In4Sn4BiSb3 [P-43m]; PET-OMAD-S (machine-learned potential) (remark: doubtful: the cell and its end members may not have kept one structure); formation energy referenced to the F4̄3m phases of InSnBi and InSnSb -2.231 meV/atom